With DFT-PBEsol, we obtain for bulk diffusion of Ir in Rh (remark: the same calculation in r2SCAN missed its lab check) a substitutional Ir energy relative to the most stable Ir site there of 0.00 eV and a ΔE(Ir_Rh–V_Rh) vs. the lowest-energy Ir configuration there of 2.02 eV.
Calculations on the band of the Si-H stretch of SiH bonded to two Ge and Si (one mode per cell) at the reacting site after the step SiH3CH3(g) → SiH2CH3* + H* (at the two atoms of one dimer (bare Si and bare Si)) on clean Si0.5Ge0.5(001)-2×1 (in-plane cell area of 2.5 nm²) with DFT-PBEsol (remark: not checked against measurements; the product may have lower forms; rough, from few k-points) yield an integrated IR absorption intensity per cell, summed over both in-plane polarisations of 13 km/mol.
Calculations on N_{i} in diamond (carbon) (charge -1, C2v symmetry, local vibrational mode: the highest of 2, mainly a stretch of C-N) with HSE06 at r2SCAN's lattice yield a harmonic wavenumber ν̃ of 1885 cm⁻¹.
With PBE0-D3(BJ)/SMD//B3LYP-D4, we obtain for the aqueous InCl2(H2O)-OIn(OH)2(H2O) + HF2⁻ reaction (In–O cleavage, In2O3 cluster model) (with 3 extra explicit water molecules and 1 M etchant, route where the new group first attaches to the metal) (remark: this method missed its lab check; includes the metal's uptake of water; the metal may hold too few waters; forms with a further bridge, which can be much lower, were left out) a free energy of intermediate 3 with respect to the isolated reactants at 25 °C (bond not yet cleaved, metal bearing a new group other than water) of -20.4 kJ mol⁻¹, a free energy of the fourth transition state (In–O bond breaking with hydrogen transfer) with respect to the isolated reactants at 25 °C of -18.7 kJ mol⁻¹ and a Gibbs free energy of the product complex relative to the separated reactants at 25 °C of -22.0 kJ mol⁻¹.
Calculations on an O atom (bonded to 2 In and 1 Ga; 3.24 Å from the defect) at an O vacancy (charge +2; the missing O was bonded to 1 In and 3 Ga; nearest metals Ga at 1.8 Å, Ga at 2.3 Å, In at 2.8 Å, Ga at 3.2 Å and Ga at 3.5 Å) in amorphous oxide of In and Ga in the atomic ratio 1:2 with HSE06 on r2SCAN geometries (remark: such values missed their lab check; a learned potential made the glass) yield a ¹⁷O C_Q of 6.51 MHz.
With DD-r2SCAN + one-dimensional multiphonon theory with HSE06 coupling, we obtain for Na_{Al} in wurtzite aluminum nitride (overall spin moment 2 μB when the defect charge is 0, 1 μB when it is -1, metastable arrangement when it is -1) (remark: from an extrapolated curve; other routes probably dominate; such values missed their lab check badly, and real capture can be far faster) a hole trapping cross-section at 300 K, direct multiphonon mechanism, trap charge -1 before capture of 5.4e-19 cm².
Calculations on the band of the antisymmetric Si-C stretch of CH3 bonded to Si (mixed with the rock of CH3 bonded to Si; the lower in wavenumber of 2 such; one mode per cell) at the reacting site after the step N-H* + SiMe2(NMe2)2 → N-SiMe2(NMe2)* + HNMe2 on β-Si3N4(0001) functionalized with NH2 at 6.0/nm² and NH at 6.0/nm² (in-plane cell area of 1.5 nm²) with rev-vdW-DF2 (remark: the product may have lower forms) yield an average length of the stretching bonds of 1.883 angstrom.
With LAK on r2SCAN geometries, we obtain for a Zn atom (neighbours O at 1.90, 1.94 and 2.07 Å; H at 1.74 Å; nearest metal Ga at 3.18 Å; 1.74 Å from the defect) at an O vacancy holding one H (charge +1; as H on metal; the missing O was bonded to 1 In, 1 Ga and 1 Zn; nearest metals Zn at 1.8 Å, In at 2.0 Å, Ga at 2.5 Å, Ga at 3.3 Å and In at 3.7 Å) in amorphous InGaZnO4 (cooled at 3 K/ps) (remark: such values missed their lab check; a learned potential made the glass; the sign means little, as η is near 1) a ⁶⁷Zn quadrupole coupling constant (C_Q) of -20.3 MHz and a η (EFG) of 0.91.
Calculations on (CH3)2NNH2(ads) on Ru(0001) with an initial acetylacetonate coverage of 2.5 per nm² (1.59 nm² cell, acac: acetylacetonate) with rev-vdW-DF2 yield a shortest N–Ru bond length between adsorbate and surface of 2.19 angstrom, a r_max(C–N), adsorbate-internal bonds of 1.48 angstrom and a r(N–N) within the adsorbate of 1.48 angstrom.
With transition-state theory on RPBE//r2SCAN+rVV10, we obtain for the etch step (*O)3Si(OH) + HF(g) + H2O(g) → (*O)2SiF(OH) + *OH + H2O(g) (HF breaking the Si-O back bond, with H2O as the proton's relay) on (10-10) face of α-quartz SiO2 carrying 7.6 vicinal silanol groups per nm² (simulation cell of 1.31 nm²) (remark: r2SCAN+rVV10 missed its lab check on barriers; a higher saddle may lie on the way) a log10(k/s⁻¹) for barrier crossing from the adsorbed state at 25 °C of -30.5, a log10(k/s⁻¹) for barrier crossing from the adsorbed state at 250 °C of -12.2 and a log10(k/s⁻¹) for barrier crossing from the adsorbed state at 600 °C of -2.5.
Calculations on nitrogen incorporated in place of oxygen in an amorphous Ga-Zn-O network (Ga-to-Zn ratio of 2 to 1) (in place of an O atom that had two Ga neighbors at 1.83 and 1.84 Å and one Zn neighbor at 2.02 Å) with hybrid DFT (HSE06) (remark: a learned potential made the glass; not checked against measurements, and a related check on crystals missed; a single hole may be bound too weakly; one site in one model) yield an Ec − ε(+/0) of 1.95 eV, an Ec − ε(0/-) of 0.74 eV, an ε(+/0) − Ev of 1.20 eV and an ε(0/-) − Ev of 2.42 eV.
Calculations on Cl_ad on free-standing ML 2H-WS2 at 2% tensile biaxial strain with r2SCAN+rVV10 (remark: not checked against measurements) yield a binding energy of the free neutral atom to the sheet (positive if bound) of 0.83 eV.
Calculations on antipolar orthorhombic (Pbca) Hf0.5Zr0.5O2 doped with 3.12 cat.% Mg, charge-compensated by oxygen vacancies on 1.56% of the O sites (+3% biaxial strain relative to the polar phase's (001) plane, lowest-energy orientation for this phase, one Zr16Hf15MgO63 SQS cell) with DFT (LDA) (remark: not checked against measurements) yield an energy referenced to the polar Pca21 film of -32.3 meV per formula unit.
With HSE06-D3(BJ) on r2SCAN+rVV10 geometries, we obtain for Si/1H-WS2 (one Si atom, free-standing monolayer, one top-side V_S) (landing position, incidence from above) a total m_spin of 2 μ_B and a calculated Γ–Γ electronic gap with 80 membrane atoms per supercell of 0.67 eV.
Calculations on S/1H-WSe2 (one S atom, free-standing monolayer, one top-side V_Se) (landing position, incidence from above) with r2SCAN+rVV10 yield a height h relative to the sheet's mid-plane (positive above) of 1.49 angstrom, a partial charge on S (Bader) of -0.77 e, a μ_S (PAW sphere) of 0.00 μ_B, a nearest-neighbour S(guest)–W(sheet) separation of 2.40 angstrom, a max. atomic displacement (sheet) of 0.14 angstrom and a total m_spin of 0.00 μ_B.
With hybrid DFT (HSE06), we obtain for the (Ca_{Ga}–Be_{Ga}) defect complex in wurtzite gallium nitride [P6_3mc] (global-minimum configuration found for each charge state) (remark: not checked against measurements) a hydrostatic strain-induced shift in formation energy for charge state q = 0 at ΔV/V = -1.5% of 72 meV, a hydrostatic strain-induced shift in formation energy for charge state q = 0 at ΔV/V = +1.5% of -83 meV, an E_form(ε_biax = -2%) − E_form(ε_biax = 0), (001) plane, q = 0 of 92 meV, an E_form(ε_biax = +2%) − E_form(ε_biax = 0), (001) plane, q = 0 of -225 meV, a ΔE_form (-1% strain, uniaxial stress ∥ [100], q = 0, most stable orientation) of -54 meV and a ΔE_form (+1% strain, uniaxial stress ∥ [100], q = 0, most stable orientation) of -72 meV.
With RPBE//rev-vdW-DF2, we obtain for the reaction AlHBr* → AlH* + Br* on Al-terminated D023-ZrAl3(110) an activation energy from the adsorbed reactant of 0.23 eV.
Calculations on an ordered monolayer of the thiol C10H5F17S (R-SH → RS* + ½ H2, R = 1H,1H,2H,2H-perfluorodecyl) on clean Cu(110) (packing density 3.19 molecules/nm², 2 per supercell) with BEEF-vdW on rev-vdW-DF2 geometries (remark: not checked against measurements) yield a surface work function prior to functionalisation of 4.66 eV.
Calculations on a surface Hf atom (bonded to 7 O and H; 3.7 Å below the adsorbate-free surface's top heavy atom) beside intact adsorbed AlHMe2 on amorphous HfO2 with 6.7 OH groups/nm² (surface coverage 0.84 nm⁻²) with PBEsol ΔSCF on r2SCAN+rVV10 geometries (remark: its lab check passed, but had no case like this; one small patch, and a learned potential made the glass; its calibration, in a metal, may not carry over; less sure for a transition metal in a compound) yield a Hf 4f7/2 core ionization energy (relative to the vacuum level of the surface with no adsorbate, calibrated using one experimental peak) of 20.47 eV.
Calculations on an O atom (neighbours Zn at 1.94 Å (which has 3 O), Zn at 1.98 Å (4 O), Zn at 2.05 Å (4 O), Zn at 2.25 Å (3 O); 2.91 Å from the defect) at an O vacancy (charge 0; the missing O was bonded to 1 In and 3 Zn; nearest metals Zn at 1.5 Å, Zn at 2.0 Å, Zn at 2.4 Å, In at 2.5 Å and Zn at 3.1 Å) in amorphous oxide of In and Zn in the atomic ratio 1:5 (1 eV broadening, energies calibrated against the measured ZnO peak) with r2SCAN with a full core hole (remark: not checked against measurements; a learned potential made the glass) yield an oxygen K-edge photoabsorption cross section at peak 1 of 2 of 0.96 Mb and an O K-edge absorption cross section at the 2nd of 2 peaks of 1.19 Mb.
With DFT (r2SCAN), we obtain for vacancy-mediated Mo diffusion in cubic rhodium aluminide [Pm-3m] (on the Rh sublattice, in a pair with one Rh vacancy) a QTAIM charge of Mo in the ground-state configuration of -2.09 e, a magnetic moment of Mo in the lowest-energy state of 0 μ_B, a relaxation volume in the lowest-energy state of -0.7 Å^3, a d_min(Mo-Al) in the lowest-energy configuration of 2.57 angstrom and a d_min(Mo-Rh) in the lowest-energy configuration of 3.02 angstrom.
Calculations on a free-standing 3 nm thick (010) film of NiSi [Pnma] (18 atomic layers, with 3.5 N atoms/nm² adsorbed in an ordered layer on the top face) with DFT (r2SCAN) (remark: this method missed its lab check on elements' work functions) yield a WF (avg. of top and bottom faces) of 4.73 eV.
With r2SCAN-D4//ωB97X-D3(BJ), we obtain for the reactant complex of the gas-phase abstraction Sc(Me-amd)Cp2 + H → Sc(CH3NC(CH2)NCH3)Cp2 + H2 (doublet; Me-amd: N,N'-dimethylacetamidinate) (remark: not checked against measurements) an enthalpy at 298 K with respect to the infinitely separated reactants of 0.0 kJ mol⁻¹.
Calculations on C_{O} in rutile germanium dioxide [P4_2/mnm] (q = -1, spin 1/2, defects at 1×10²⁶ m⁻³, phonon-electron scattering omitted, mean over crystal directions) with HSE06 (partly with r2SCAN force constants) + T-matrix and Boltzmann transport (remark: the same calculation in r2SCAN missed its lab check on dopants that give free carriers; leaves out scattering by the defect's spin or reorientation) yield a LTC at 300 K with the defect modelled solely by its mass difference ΔM of 52.3 W/m-K.
With harmonic transition-state theory on rev-vdW-DF2, we obtain for the elementary step N2H4* → NH2NH* + H* on I-covered Mo(321) with 6.3 preadsorbed I atoms per nm² (in-plane cell area 1.11 nm²) (remark: this method missed its lab check on clean surfaces' barriers; the barrier may be too high, as the path starts above the reactants' lowest state) a lg(k_fwd/s⁻¹) at 200 °C of 7.9, a lg(k_fwd/s⁻¹) at 300 °C of 8.7, a lg(k_fwd/s⁻¹) at 400 °C of 9.4 and a log10 of the backward rate constant in site⁻¹ s⁻¹ at 300 °C and unit coverages of 1.1.
With DFT (r2SCAN), we obtain for a Si dangling bond (backed by two Si and one Ge, a model of the Pb1 centre) with N in place of the Si near the interface of SiO2 on Si0.75Ge0.25(001) strained to the silicon lattice (at a depth of 1.0 Å in the Si0.75Ge0.25 from interface 1) (remark: one site in one model; not checked against measurements) a passivation reaction energy (negative if exothermic) exchanging atoms with N2 molecules and Si (Fermi level at mid-gap of Si0.75Ge0.25) of -1.52 eV.
With DFT (r2SCAN), we obtain for Na_{Zn} in cubic ordered Mg0.25Zn0.75Se [P-43m] (ordered phase of the alloy) a d_min(Na–Se), q = 0 of 2.68 angstrom and an off-center distance of the Na dopant, charge state 0 of 0.12 angstrom.
Calculations on a Si dangling bond (backed by three Si, a centre of the Pb family) near the interface of SiO2 on a Si(001) substrate (model #2) (1.2 Å into the Si from interface 2, total charge 0, reaction: Si-H + NH3 → Si-NH2 + H2) with RPBE (remark: one path at one site in one model; the bonds that change differ from those named; not checked against measurements) yield a forward reaction barrier of 1.83 eV.
Calculations on Ni substituting for Ga at the Ga core of a 30° Shockley partial in cubic gallium arsenide [F-43m] (Burgers vector 1/6⟨112⟩, line along ⟨110⟩, glide plane (111), core structure: glide set, with its core atoms paired along the line, one defect per 16.0 Å of line) with DFT (r2SCAN) (remark: this method missed its lab check in Si) yield a defect–dislocation binding energy at midgap EF, q = 0 at the core and q = -1 in the bulk, positive for attraction of 0.42 eV, an Eb to the dislocation (q = 0, Eb > 0 attractive) of 0.61 eV and an Eb to the dislocation (q = -1, Eb > 0 attractive) of 0.03 eV.
Calculations on the (H_{i}–Zn_{Si}) defect complex in diamond cubic silicon [Fd-3m] (global-minimum configuration found for each charge state) with DFT (r2SCAN) yield a lowest principal elastic dipole moment at charge -1 and EF = Ev (positive sign: defect expands the lattice) of 4.3 eV, a middle eigenvalue of the elastic dipole tensor, charge state -1, EF at the valence band maximum (positive for lattice expansion) of 5.6 eV and a P_max(q = -1, EF = E_VBM), largest eigenvalue of the elastic dipole tensor (positive = expansion) of 6.6 eV.
Calculations on an O vacancy in the interfacial region of orthorhombic HfO2(100) on amorphous SiO2 (0.3 Å into the orthorhombic HfO2 from interface 1, total charge +2, reaction: H in the O vacancy + H on a nearby anion → the vacancy + H2) with hybrid DFT (HSE06) (remark: one path at one site in one model; an end point may not be fully relaxed; the climb out of an intermediate well exceeds this barrier; more than one step, with one saddle converged; not checked against measurements) yield a forward reaction barrier of 0.21 eV.
With DFT (r2SCAN), we obtain for vacancy-mediated Sb diffusion in hexagonal hafnium [P6_3/mmc] (on the Hf sublattice, in a pair with one Hf vacancy) a local magnetic moment on Sb in the transition state of 0 μ_B, a relaxation volume at the saddle point of -11.2 Å^3 and a minimum Sb-Hf distance at the transition state of 3.07 angstrom.